First-principles data

Task: estimate the rVV10 result for SnPt4S3Se7 (P3m1).
Answer: E_f -0.36 eV per atom

Task: estimate the r²SCAN result for ZnMoS4 (P2/c).
Answer: E_f -0.47 eV per atom

Task: estimate the r²SCAN+SOC result for TaNbMoP3 (R3).
Answer: E_f -0.93 eV per atom

Task: estimate the rVV10 result for Sn4S7Te (Pm).
Answer: E_f -0.42 eV per atom

Task: estimate the GGA-PBEsol result for Cu3Ti (Fm-3m).
Answer: E_f -0.08 eV per atom

Task: estimate the r²SCAN result for Li2GaBS4 (I-4).
Answer: E_f -1.06 eV per atom

Q: What does PBEsol+D3(BJ) give for Mg3ZnSe4 (P-43m) (remark: doubtful: it includes the strain energy of another functional's geometry)?
A: The E_f is -1.01 eV per atom.

Task: estimate the MS2 result for AlGa3P2Bi2 (C2) (remark: doubtful: it includes the strain energy of another functional's geometry).
Answer: E_f -0.17 eV per atom

Task: estimate the PET-OMat-S (machine-learned potential) result for Zr2WTa3 (R-3m).
Answer: E_f -0.01 eV per atom

Task: estimate the LDA result for BeSnPAs (I2_12_12_1).
Answer: E_f -0.20 eV per atom

Task: estimate the r²SCAN result for CaRh2B2 (Fddd).
Answer: E_f -0.70 eV per atom

Q: What does GGA-PBEsol give for TiIrGe (P6_3/mmc)?
A: The E_f is -0.71 eV per atom.

Q: What does GGA-PBEsol give for LaNiSn (P6_3/mmc)?
A: The E_f is -0.58 eV per atom.

Q: What does GGA-PBEsol give for FeNiCo2Ge8 (Immm)?
A: The E_f is -0.10 eV per atom.

Task: estimate the SevenNet-l3i5 (machine-learned potential) result for MgZrIrNi (F-43m).
Answer: E_f -0.58 eV per atom

Q: What does optB88-vdW give for CdGePBi (I2_12_12_1)?
A: The E_f is 0.09 eV per atom.

Q: What does PET-OMat-S (machine-learned potential) give for CaZnC2N4 (R-3m) (2 + 2 superlattice)?
A: The E_f is -0.49 eV per atom.

Q: What does MACE-MPA-0+D3(BJ) (machine-learned potential) give for ZrTiPt2Si2 (P-4m2)?
A: The E_f is -0.96 eV per atom.

Task: estimate the r²SCAN result for Mo3WO12 (Cm).
Answer: E_f -2.12 eV per atom

Task: estimate the MACE-MPA-0 (machine-learned potential) result for Zr3Te (Pm-3m).
Answer: E_f -0.35 eV per atom

Task: estimate the GGA-PBEsol result for IrAu3 (I4/mmm).
Answer: E_f 0.37 eV per atom

Q: What does revTPSS give for HfZrTi2S8 (P3m1) (remark: doubtful: it includes the strain energy of another functional's geometry)?
A: The E_f is -1.44 eV per atom.

Task: estimate the MACE-MPA-0 (machine-learned potential) result for Zr4AgCu (Cmmm).
Answer: E_f -0.10 eV per atom

Q: What does RPA@r²SCAN give for VNbMoP3 (R3)?
A: The E_f is -0.84 eV per atom.